Computed values

Task: estimate the rev-vdW-DF2 result for Pd₅Al₃ (Pbam).
Answer: shortest Al-Al distance 3.120 Å, shortest Al-Pd distance 2.510 Å and shortest Pd-Pd distance 2.729 Å

Task: estimate the r2SCAN-D4//ωB97X-D3(BJ) result for the exchange reaction SiBr₄(g) + BH₃(g) → SiHBr₃(g) + BH₂Br(g) (remark: not checked against measurements).
Answer: activation enthalpy at 298 K (from separated reactants, singlet path) 40.0 kJ/mol

Task: estimate the RPBE on rescaled rev-vdW-DF2 geometries result for one boron atom incorporated on the niobium sublattice of NbSi₂ at 0.7 Å below the silicon-terminated (101̄2) face (structural relaxation displaces boron from the site) (remark: the same calculation in rev-vdW-DF2 missed its lab check on pure metals; metastable, as the impurity lies over 1 eV lower away from the site).
Answer: substitution energy (B taken from gaseous BH3 minus 3/2 H2, Nb returned to solid Nb) 2.39 eV

Q: What does rev-vdW-DF2 give for GeCl4 adsorbed on Ru(0001), with a quarter layer of O in hcp hollows (2×2) (coverage 0.99 per nm², intact) (remark: not checked against measurements; at best metastable, as a reacted form is lower in r2SCAN+rVV10)?
A: The adsorption energy (negative if bound) is -0.78 eV.

Task: estimate the r²SCAN result for an O atom (bonded to 3 In; 2.93 Å from the defect) at an O vacancy holding one H (charge +1; as H on metal; the missing O was bonded to 4 In; nearest metals In at 2.2 Å, In at 2.2 Å, In at 2.4 Å, In at 2.6 Å and In at 3.6 Å) in a-In₂O₃ (remark: not checked against measurements; a learned potential made the glass; includes a lasting rearrangement of the glass; without the cell's charged background, about 0.2 eV higher per unit of positive charge; with the core hole its sign may differ).
Answer: initial-state O 1s binding-energy shift (relative to its element's mean in the defect-free film) -0.03 eV and initial-state O 1s binding-energy shift (relative to the same atom without the defect) 0.16 eV

Q: What does RPBE on rescaled r2SCAN geometries give for a carbon interstitial defect in zirconium nitride (ZrN) (Fm3̄m) (most stable site, C takes a site of N and pushes that atom out, C next to 1 N, host N displaced off the lattice sites, C taken from diamond) (remark: not checked against measurements)?
A: The solution energy (without zero-point energy) is 3.90 eV.

Task: estimate the r2SCAN+rVV10 result for the reaction C4H12NOSi* + H2 → C4H13NOSi + H* at a full inhibitor layer of bis(dimethylamino)dimethylsilane (bound by SiMe2(NMe2)2 + H* → SiC4H12N* + C2H7N; 2.3 per nm²) on hydroxylated m-ZrO₂(1̄11), bridging OH coverage 4.5 nm⁻² (slab cell with a surface area of 1.33 nm²) (remark: other bonds change too).
Answer: length of the new H-Zr bond in the product 2.03 Å

Q: What does r2SCAN+rVV10 on rescaled rev-vdW-DF2 geometries give for outward transport of oxygen atoms at the Mo₃Si (110) facet terminated by silicon (adsorbate density 4.4 O nm⁻² (3/cell), subsurface-to-surface path of the weakest-bound atom between its lowest-energy sites, initial depth up to 2.15 Å, remaining adsorbates on the surface) (remark: not checked against measurements; a host atom moved far off its site; the saddle leads to a state with a displaced host atom)?
A: The overall barrier (without zero-point energy) is 0.11 eV.

Q: What does HSE06 give for O vacancy with added F near the amorphous Al₂O₃/amorphous InGaZnO₄ interface (depth in a-InGaZnO₄ = 6.4 Å, relative to interface 1) (remark: one site in one model; shallow levels aren't counted)?
A: The stable charge across the gap of amorphous InGaZnO4 is 1 e.

Q: What does r2SCAN-D4/SMD//B3LYP-D4 give for the aqueous-phase process Si(OH)(NH₂)₂(NHSiH₃) + H₂SO₄ → SiH₃(NH₂) + Si(OH)(NH₂)₂(OS(O)₂(OH)) (1 M undissociated species in pure water, implicit solvent only) (remark: checked against only a few measurements)?
A: The Gibbs energy of reaction at 25 °C is -107.0 kJ/mol.

Q: What does HSEsol give for interstitial O next to interstitial O in alpha-quartz SiO2 (P3221) (in its lowest form at each charge) (remark: not checked against measurements)?
A: The relaxation volume (charge -2, Fermi level at the valence band top) is 37.7 Å³, the relaxation volume (charge -2, Fermi level at the conduction band bottom) is 4.4 Å³, the slope of the formation energy with tensile biaxial strain in the (001) plane (charge -2, Fermi level at the valence band top) is -151 meV/%, the slope of the formation energy with tensile strain under uniaxial stress along [100] (charge -2, Fermi level at the valence band top, minimum over orientations) is -102 meV/% and the slope of the formation energy with tensile strain under uniaxial stress along [100] (charge -2, Fermi level at the valence band top, maximum over orientations) is -39 meV/%.

Q: What does LAK ΔSCF on r2SCAN geometries give for an O atom (of a hydroxyl; neighbours In at 2.07 Å (which has 6 O), In at 2.11 Å (6 O); H at 0.977 Å; 0.98 Å from the defect) at an O vacancy holding two H (charge +2; as one H on metal and a hydroxyl; the missing O was bonded to 2 Ga and 2 Zn; nearest metals Ga at 1.8 Å, Ga at 1.9 Å, Zn at 2.6 Å, Zn at 3.4 Å and Zn at 3.6 Å) in InGaZnO₄ in a low-density amorphous state at 5.24 g/cm³ (remark: a learned potential made the glass; includes a lasting rearrangement of the glass; without the cell's charged background, about 0.2 eV higher per unit of positive charge)?
A: The core-level O 1s binding-energy shift (relative to its element's mean in the defect-free film) is 1.01 eV.

Task: estimate the r2SCAN-D4/SMD//B3LYP-D4 result for the aqueous-phase Ge–Ge cleavage reaction of GeH₂(OH)-GeH₃ (a cluster model for Ge) with HF (3 extra explicit H2O, [etchant] = 1 M, associative pathway) (remark: this method missed its lab check; in ωB97M-V/SMD it lies below a neighboring minimum, so is no barrier from that side).
Answer: Gibbs energy of the third transition state relative to the separated reactants (2 H transfers, 25 °C) 124.5 kJ/mol

Q: What does PBE0-D3(BJ)//ωB97X-D3(BJ) give for the gas-phase dissociative electron attachment e⁻ + SiMe2(nPr) → SiMe(nPr) + CH3⁻ (remark: not checked against measurements)?
A: The thermochemical threshold energy at 0 K is 2.88 eV.

Q: What does r2SCAN+rVV10 give for a C atom (bonded to O, and to Al of the surface) of intact adsorbed CO on clean Al(111) (θ = 0.91 nm⁻²)?
A: The bond length C-O is 1.14 Å, the bond length C-Al (to the surface) is 2.01 Å and the height above the adsorbate-free surface's top heavy atom is 2.1 Å.

Q: What does LDA give for a bilayer of H-WSTe (S-W-Te from the bottom) on WSe2 in AbA AbA stacking (registry given bottom first, anions in caps, strained to a shared lattice constant a) (remark: not checked against measurements)?
A: The energy relative to AbA BcB stacking is 80.96 meV per unit cell, the interlayer spacing between the facing atomic planes is 3.706 Å and the electrostatic potential step (vacuum above minus below) is 1324.5 mV.

Q: What does TASK give for a C dangling bond (backed by three Si) with added F near the interface of Al2O3 on 4H-SiC(0001) (1.0 Å into the 4H-SiC from interface 2, the C face, (000-1), of 4H-SiC against Al2O3) (remark: one site in one model; shallow levels aren't counted; a lower structure may be missing; the passivant doesn't stay bonded at the defect; the defect moves or rebonds away from this site)?
A: The stable charge with the Fermi level at the VBM of 4H-SiC is 0.00 e and the stable charge with the Fermi level at the CBM of 4H-SiC is -2 e.

Task: estimate the PBE0-D3(BJ)//ωB97X-D3(BJ) result for the gas-phase dissociative electron attachment e⁻ + Ge(dmamp) → Ge + dmamp⁻ (dmamp: 1-dimethylamino-2-methyl-2-propoxo) (remark: not checked against measurements; an atom's spin-orbit lowering may be too small).
Answer: thermochemical threshold energy at 0 K 2.41 eV

Q: What does ωB97M-V//r2SCAN+rVV10 give for the reaction [C11H19O2]* + HfCp(NMe2)3 → NMe2* + [C11H19O2]Hf(C5H5)(NMe2)2 (HfCp(NMe2)3 = (cyclopentadienyl)tris(dimethylamido)hafnium) at a full inhibitor layer of 2,2,6,6-tetramethyl-3,5-heptanedione (enol) (bound by Hthd + NH2* → C11H19O2* + NH3; 1.7 per nm²), less one molecule per cell, on amorphous Si3N4 with 4.3 NH2 and 4.3 NH per nm² (1.16 nm² cell) (remark: not checked against measurements; from a constrained structure, not a true saddle; its edge-sharing tetrahedra may be unusually reactive; one patch of a glass that a learned potential made; the reference layer relaxed to a lower form; the slab has a lower form)?
A: The transition-state energy (relative to the separated reactants) is 4.23 eV and the activation barrier (from the adsorbed state) is 5.30 eV.

Q: What does transition-state theory on r2SCAN+rVV10 give for H2 adsorbed on OH-covered wurtzite CoO(0001) (5.7 bridging OH/nm²) as a model for the native oxide on Co (slab cell with a surface area of 1.40 nm²) (remark: not checked against measurements)?
A: The Arrhenius activation energy of molecular desorption (250 °C) is 0.02 eV, the log10 of the prefactor of molecular desorption in s⁻¹ (250 °C) is 13.0, the log10 of the rate constant of molecular desorption in s⁻¹ (150 °C) is 12.8, the log10 of the rate constant of molecular desorption in s⁻¹ (250 °C) is 12.9, the log10 of the rate constant of molecular desorption in s⁻¹ (350 °C) is 12.9 and the log10 of the rate constant of molecular desorption in s⁻¹ (450 °C) is 12.9.

Task: estimate the HSE06 result for a vacancy of Si next to interstitial H in 4H-SiC (P63mc) (4H polytype, charge 0, spin 3/2, on the hexagonal site of Si, about C3v symmetry, nucleus: C with 4 Si at 1.88 to 1.89 Å, 2.91 Å from the atom with the most spin, mean of 3 alike) (remark: a state with opposed spins is lower; not HSE06's ground state).
Answer: principal ¹³C hyperfine value (smallest in size) 4.03 MHz, principal ¹³C hyperfine value (middle in size) 4.12 MHz, principal ¹³C hyperfine value (largest in size) 8.85 MHz and core-polarization part of the isotropic ¹³C hyperfine coupling -1.53 MHz

Task: estimate the r2SCAN-D4//ωB97X-D3(BJ) result for the gas-phase electron-impact dissociative ionization e + Y(NH₂)₂ → Y(NH₂)⁺ + NH₂ + 2e (remark: not checked against measurements).
Answer: thermochemical threshold energy at 0 K 9.55 eV

Task: estimate the r²SCAN result for an O atom (bonded to 1 Ga and 3 Zn at 1.89 to 2.05 Å) in a-Ga-Zn-O (cation ratio Ga:Zn = 1:1) (no defects, quench #1) (remark: such values missed their lab check; a learned potential made the glass).
Answer: quadrupole coupling C_Q of ¹⁷O 2.49 MHz and field-gradient asymmetry η 0.25

Q: What does RPBE//rev-vdW-DF2 give for the reaction Ta((CH3)3CNH)(NH2)* → Ta((CH3)3CNH2)(NH)* on N-terminated ε-TaN(10-11)?
A: The activation barrier from the adsorbed reactant is 1.52 eV.